Calculated properties

With PBE, we obtain for the (010) surface plane of HfTiSi4 (Amm2, orthorhombic) (5.4 Å film) an average nearest-neighbour interatomic distance of 2.518 angstrom, a film thickness (nucleus to nucleus) of 3.882 angstrom and a minimum nearest-neighbour distance of 2.368 angstrom.